Computed values

| crystal | space group | case | functional | mean atomic volume [A^3/atom] |
|---|---|---|---|---|
| monoclinic Co6HfZr2Si6 | C2/m | -1.6% (001) biaxial strain | PBEsol | 12.8 |